First-principles data

compound, system, functional, remark, IP [eV]
Mo2S3Se, "isolated sheet, both in-plane lattice constants changed by +0.5%", HSE06@PBE, doubtful, 6.12
Ge2MoCrTe6, "isolated sheet, both in-plane lattice constants changed by -1%", DFT-PBE, -, 4.93
MoWSe4, isolated sheet, DFT-PBEsol, -, 5.25
TiSSe, sheet, WC, doubtful, 6.27
Ge2SSe, "sheet, +1% biaxial strain in its plane", HSE06@PBE, -, 5.31
AsSbSe2Te, isolated sheet, PBE+D3(BJ), -, 5.31
Ge2PBr, "sheet, -2.4% uniaxial strain along a shortest lattice vector", DFT (LDA), -, 5.74
SnZnSSe, sheet, DFT-PBE, doubtful: it relaxed to a cell whose proportions differ from the given one's by over 8%, 5.43
CrAgP2Se6, "isolated sheet, uniaxial ΔL/L0 = +1.2% along the in-plane direction orthogonal to a shortest lattice vector", DFT (LDA), -, 5.45
SnSSe, sheet, DFT-PBEsol, doubtful, 6.11
BiSbS3, sheet, DFT-PBEsol, doubtful, 6.03
CrSBr (chromium sulfur bromide), isolated sheet, MS2, -, 6.52
In2SeS, sheet, DFT-r2SCAN, doubtful, 6.47
MoWO6, "isolated sheet, uniaxial strain εxx = +1.5%, x ∥ shortest lattice vector", rev-vdW-DF2, doubtful, 8.16
BiSnSbTe4, isolated sheet, HSEsol, doubtful, 5.38
Ga2TeSe, isolated sheet, DFT-r2SCAN, doubtful, 5.76
PbZnCl6, isolated sheet, DFT-r2SCAN, -, 8.33
WPCl, isolated sheet, DFT-PBE, doubtful, 6.28
WMoS3Se, sheet, DFT-PBEsol, doubtful, 5.91
CuGaBr4, sheet, DFT-PBEsol, -, 5.23
PtZrSe4, isolated sheet, HSEsol, -, 6.04
MoTe2, sheet, DFT (LDA), -, 5.10
GaInSe2, "isolated sheet, both in-plane lattice constants changed by +2%", DFT-PBEsol, doubtful, 5.93
PtSe2 (platinum diselenide), isolated sheet, AM05, -, 5.69